rev-vdW-DF2//r²SCAN+rVV10 gives the etch step H2O2(g) → H2O (near the surface, with no covalent bond to it) + O (on the site's own Si and its neighbour Si), with the surface's Si-Si (the named bond) parted (the first reaction of H2O2 near the Si-Si chain bond of (*Si)(*SiH)2SiF) on Si(110) with a single hydrogen atom chemisorbed on each first-layer silicon atom (1.25 nm² surface cell) (remark: not checked against measurements) an adsorption energy before reaction (negative if bound) of -0.26 eV and a reaction energy (from the separated reactants to the product) of -4.75 eV.
rev-vdW-DF2//r²SCAN+rVV10 gives the etch step (*O)3SiF + COF2(g) → (*O)2SiF2 + *OCOF (COF2 breaking the Si-O back bond) on amorphous SiO2 with 4.1 F per nm² (at the Si that starts bonded to F at 1.56, O at 1.61, O at 1.62 and O at 1.64 Å, whose 1.64 Å bond breaks, 1.45 nm² cell) (remark: not checked against measurements; one patch of a glass that a learned potential made; one site of one small amorphous model; the surface is metastable, as it has a lower form) an adsorption energy before reaction (negative if bound) of -0.30 eV and a reaction energy (from the separated reactants to the product) of -1.58 eV.